compound & symmetry & method & result \\
\hline
TaNbIr2Ge2 & Pm & HSE06 & theoretical least direct gap 1.53 eV; theoretical band gap with spin-orbit coupling 1.36 eV; theoretical least direct gap with spin-orbit coupling 1.51 eV \\
orthorhombic C₇H₉Br₄NTi & Aea2 & r²SCAN+rVV10 & theoretical least direct gap 2.45 eV \\
trigonal AlF₆NaPb & P-31c & r2SCAN & theoretical least direct gap 5.72 eV; theoretical band gap with spin-orbit coupling 5.12 eV \\
monoclinic Cl₂I₄K₂Re & C2/m & HSE06 & theoretical least direct gap 2.29 eV \\
RbCu2AuS2 & C2/m & HSE06 & theoretical least direct gap 2.63 eV; theoretical band gap with spin-orbit coupling 2.13 eV; theoretical least direct gap with spin-orbit coupling 2.52 eV \\
monoclinic BiCl₃KNO₃ & P2₁/c & HSE06 & theoretical least direct gap 4.79 eV; theoretical band gap with spin-orbit coupling 3.99 eV; theoretical least direct gap with spin-orbit coupling 3.99 eV \\
orthorhombic AgS₃SrY & Pnma & r2SCAN & theoretical least direct gap 1.82 eV \\
LiBiO2 & P4/nmm & HSE06 & theoretical least direct gap 1.67 eV; theoretical band gap with spin-orbit coupling 1.39 eV; theoretical least direct gap with spin-orbit coupling 1.39 eV \\
monoclinic Mg₄MnS₅ & C2/m & HSE06 & theoretical least direct gap 3.61 eV \\
triclinic CrNiO₈P₂ & P1 & HSE06 & theoretical least direct gap 0.97 eV \\
Ag2ZnSnTe2S2 & Fmm2 & GW (G0W0 from HSE06) & theoretical least direct gap 0.60 eV; quasiparticle weight at valence top 0.72; quasiparticle weight at conduction bottom 0.74 \\
tetragonal GaI₂Na & P4/mmm & HSE06 & theoretical least direct gap 1.86 eV; theoretical band gap with spin-orbit coupling 1.81 eV; theoretical least direct gap with spin-orbit coupling 1.81 eV \\